Simulation summary

When triclinic C<sub>16</sub>H<sub>12</sub>N<sub>2</sub>O<sub>6</sub>Zn in P-1, #2 is calculated with r2SCAN+rVV10, the average N Bader charge is -1.34 e, the average H Bader charge is 0.28 e, the average Zn Bader charge is 1.36 e, the average C Bader charge is 0.34 e and the average O Bader charge is -1.25 e.

When hexagonal ZrScCSe in P-6m2, #187 is calculated with r2SCAN, the average Sc Bader charge is 1.69 e, the average Zr Bader charge is 1.84 e, the average C Bader charge is -2.21 e and the average Se Bader charge is -1.33 e.

We ran r2SCAN on hexagonal IrHfGe in P-62m, #189 and found that its average Hf Bader charge is 1.70 e, its average Ir Bader charge is -1.24 e and its average Ge Bader charge is -0.45 e.

We ran r2SCAN+rVV10 on Pd5BiSe2 in I4/mmm and found that its average Pd Bader charge is -0.08 e, its average Bi Bader charge is 0.70 e and its average Se Bader charge is -0.15 e.

We ran r2SCAN+rVV10 on monoclinic PuNp<sub>2</sub>Tl<sub>2</sub>S<sub>6</sub> in C2/m, #12 and found that its average Tl Bader charge is 0.62 e, its average Np Bader charge is 1.93 e, its average Pu Bader charge is 1.86 e and its average S Bader charge is -1.16 e.

We ran r2SCAN+rVV10 on C16H15CdClN2O2S in No. 2 and found that its average N Bader charge is -1.39 e, its average H Bader charge is 0.09 e, its average Cd Bader charge is 1.29 e, its average C Bader charge is 0.19 e, its average O Bader charge is -1.20 e and its average S Bader charge is 0.16 e.

We ran r2SCAN+U on orthorhombic Np<sub>2</sub>UO<sub>6</sub> in Immm, #71 and found that its average U Bader charge is 2.65 e, its average Np Bader charge is 2.56 e and its average O Bader charge is -1.29 e.

When monoclinic GaAsO<sub>3</sub> in Cm, #8 is calculated with r2SCAN, the average Ga Bader charge is 2.03 e, the average As Bader charge is 1.80 e and the average O Bader charge is -1.28 e.

We ran r2SCAN on triclinic PaK<sub>4</sub>O<sub>5</sub> in P-1, #2 and found that its average K Bader charge is 0.83 e, its average Pa Bader charge is 2.86 e and its average O Bader charge is -1.23 e.

When ScC in Pnma is calculated with r2SCAN, the average Sc Bader charge is 1.64 e and the average C Bader charge is -1.64 e.

When CuTi2O2(PO4)2 in P21/c is calculated with r2SCAN, the average Cu Bader charge is 1.31 e, the average Ti Bader charge is 2.38 e, the average P Bader charge is 3.91 e and the average O Bader charge is -1.39 e.

When rhombohedral ZnLaAsSe in R-3m, #166 is calculated with r2SCAN+rVV10, the average La Bader charge is 1.75 e, the average Zn Bader charge is 0.56 e, the average As Bader charge is -1.19 e and the average Se Bader charge is -1.12 e.

We ran r2SCAN on cubic GaRhRuSi in F-43m, #216 and found that its average Ru Bader charge is -0.63 e, its average Rh Bader charge is -0.72 e, its average Ga Bader charge is 0.69 e and its average Si Bader charge is 0.66 e.

We ran r2SCAN on orthorhombic Pt<sub>3</sub>PdSr<sub>4</sub> in Pmm2, #25 and found that its average Sr Bader charge is 1.34 e, its average Pd Bader charge is -1.13 e and its average Pt Bader charge is -1.41 e.

When hexagonal CoCrAs in P-62m, #189 is calculated with r2SCAN, the average Cr Bader charge is 0.94 e, the average Co Bader charge is -0.02 e and the average As Bader charge is -0.92 e.

We ran r2SCAN+U on trigonal PtNiGeO<sub>6</sub> in P-31c, #163 and found that its average Ni Bader charge is 1.46 e, its average Pt Bader charge is 1.85 e, its average Ge Bader charge is 2.53 e and its average O Bader charge is -0.97 e.